Calculated properties

We ran LDA on In$_2$Ga$_4$P$_3$As$_3$ [P1] and found that its computed gap between filled and empty levels is 0.053 eV.
When P incorporated on the As sublattice in MgPd$_7$As$_2$Te$_2$ [I4/mmm] (1-in-4 replacement) is calculated with HSE06, the substitution energy is -0.22 eV.